Formula, Case, Method, Remark, E_IS relative to neutral site + H2(g) [eV], "E_TS − E(site⁰) − E(H2, gas) [eV]", ΔE_FS vs. neutral site + H2(g) [eV]
near-interface Si-O bond in monoclinic HfO2(001) on a-SiO2, "0.6 Å into the amorphous SiO2 from interface 2, total charge 0, reaction: Si-O + H2 → Si-H + H-O", HSE06, one path at one site in one model; the bonds that change differ from those named; not checked against measurements, 0.01, 3.02, 2.04